According to DFT-r2SCAN, Tl2Sr3O6 (Pbam) has an electron effective mass along b of 0.31 mₑ, a me* along c of 0.38 mₑ and an effective mass of electrons along the crystallographic a axis of 0.46 mₑ.

According to r²SCAN+U+rVV10, monoclinic WV2Br12 (C2/m) has an electron effective mass along b of 1.0 mₑ, an effective mass of electrons along the crystallographic a axis of 1.1 mₑ and a me* along c of 31 mₑ.

According to r²SCAN+rVV10, rhombohedral NpCl6 (R-3) has an effective mass of conduction electrons within the a–b plane of 10 mₑ.

At the r²SCAN+rVV10 level, monoclinic CrCsP2Se3S4 (C2) shows an electron effective mass along b of 2.2 mₑ, an electron mass 3° off the a-axis of 6.7 mₑ and a conduction-band effective mass at 3° from the normal to the (001) plane of 17 mₑ.